LDA gives a neutral Ga_In center in WGa3In3O12 (#146) (38-atom cell, from the pure elements) (remark: doubtful: it includes the strain energy of another functional's geometry) an E_form of -0.21 eV.
LDA predicts that a neutral v_Se center in YSeF (yttrium fluoroselenide) (#129) (24-atom cell, from the pure elements) (remark: doubtful: it includes the strain energy of another functional's geometry) has an E_form of 4.38 eV.